According to r2SCAN shifted to the HSE06 gap, La$_3$NiGaS$_7$ (lanthanum nickel gallium sulfide) (space group P6$_3$, No. 173) has a refractive index at 589 nm (E ⊥ c) of 2.57 and a c-axis refractive index at 589 nm of 2.60.

According to r2SCAN shifted to the HSE06 gap, KBiCd$_2$F$_8$ (potassium bismuth cadmium fluoride) (space group Pmmm, No. 47) has a real part of the refractive index for E ∥ a at 589 nm of 1.64, a RI at 589 nm (along b) of 1.66 and a c-axis refractive index at 589 nm of 1.66.

At the r2SCAN shifted to the HSE06 gap level, Au$_4$PbP$_{10}$ (gold lead phosphide) (space group R3m, No. 160) shows a refractive index at 589 nm (E ⊥ c) of 4.73 and a c-axis refractive index at 589 nm of 4.88.

According to r2SCAN shifted to the HSE06 gap, NdAlH6 (space group R-3m) has a refractive index at 589 nm (E ⊥ c) of 2.46 and a c-axis refractive index at 589 nm of 2.48.

According to r2SCAN+rVV10 shifted to the HSE06 gap, Cd$_2$Fr$_2$Te$_2$S (space group C2/m, No. 12) has a n (λ = 589 nm, E nearly ⊥ ab) of 2.50, a n (λ = 589 nm, E at 4° to a) of 2.52 and a RI at 589 nm (along b) of 2.67.

According to r2SCAN shifted to the HSE06 gap, K$_2$BaCuN$_6$O$_{12}$ (space group Fmmm, No. 69) has a real part of the refractive index for E ∥ a at 589 nm of 1.73, a RI at 589 nm (along b) of 1.73 and a c-axis refractive index at 589 nm of 1.64.

According to r2SCAN shifted to the HSE06 gap, Li$_5$NBr$_2$ (space group Immm, No. 71) has a real part of the refractive index for E ∥ a at 589 nm of 1.90, a RI at 589 nm (along b) of 1.93 and a c-axis refractive index at 589 nm of 1.90.

At the r2SCAN shifted to the HSE06 gap level, Cs4 F8 K3 Rb1 (space group R-3m) shows a refractive index at 589 nm (E ⊥ c) of 1.49 and a c-axis refractive index at 589 nm of 1.48.